Computed values

a single Co adatom on Cu(100) under 1.5% of biaxial compression was studied in RPBE (remark: the same calculation in r2SCAN+rVV10 missed its lab check on metal adatoms), where its atomic adsorption energy with respect to the isolated atom (negative means binding) equals -2.598 eV.